Computed values

| formula | symmetry | system | theory | remark | result |
|---|---|---|---|---|---|
| BaSrZr2O6 | Amm2 | - | r2SCAN meta-GGA | - | orientationally averaged effective hole mass (harmonic average) 1.289 m_0 |
| scandium aluminum nitride ScAlN2 | Cm | (010) biaxial strain, ε = -1% | DFT (PBE) | - | orientationally averaged effective hole mass (harmonic average) 2.981 m_0; strain energy per atom 2.023 meV atom⁻¹; average of the two in-plane principal stresses (tension taken as positive) -2.453 GPa |
| hafnium titanate | Cm | - | r2SCAN meta-GGA | doubtful | orientationally averaged effective hole mass (harmonic average) 4.368 m_0 |
| cesium potassium bromide CsKBr2 | P-3m1 | - | DFT (PBEsol) | - | orientationally averaged effective hole mass (harmonic average) 1.394 m_0; G_Hill 6.11 GPa; E_VRH 15.92 GPa; elastic stiffness constant C11 18.20 GPa; elastic stiffness constant C12 10.57 GPa |